First-principles data

According to r²SCANh, cubic Ag2HfSO6 (space group Fm-3m) (pressurized to 5 GPa) has a calculated minimum direct band gap of 4.165 eV. At the QSGW level, rhombohedral HgSnF6 (space group R-3) (constrained to the HgVF6 lattice) shows a calculated minimum direct band gap of 7.505 eV. At the PBEsol level, orthorhombic titanium orthosilicate (space group Pmmm) (ε_biax = -3% in the (001) plane) shows a calculated minimum direct band gap of 1.224 eV. According to r2SCAN, tetragonal Li2InGaTe4 (space group I-42m) has a calculated minimum direct band gap of 1.193 eV. According to HSE06, Ge3ZnS3Se (space group R3m) has a calculated minimum direct band gap of 0.576 eV. At the HSE06 level, hexagonal hafnium monoxide (space group P-62m) (remark: doubtful) shows a calculated minimum direct band gap of 0.465 eV. At the HSE06 level, CuAgC4N6 (space group Amm2) (+1% biaxial strain in the (001) plane) shows a calculated minimum direct band gap of 3.837 eV. According to DD-RSH-CAM, trigonal Ga3Se2S (space group P3m1) (ε_biax = +1.5% in the (0001) plane) has a calculated minimum direct band gap of 1.758 eV.